First-principles data

Calculations on a lone copper adatom at a B step on Cu(111) whose edge has tantalum in every second site with transition-state theory on RPBE with r2SCAN+rVV10's prefactor (remark: the same calculation in r2SCAN+rVV10 missed its lab check on barriers; the adatom is metastable, as it's lower once it enters or rearranges the surface; the added element's arrangement is assumed) yield a hopping rate per path along the step edge, at its foot, at 25 °C of 1600 s⁻¹, a hopping rate per path along the step edge, at its foot, at 100 °C of 110000 s⁻¹, a hopping rate per path along the step edge, at its foot, at 250 °C of 1.5e+07 s⁻¹ and a hopping rate per path along the step edge, at its foot, at 400 °C of 2.3e+08 s⁻¹.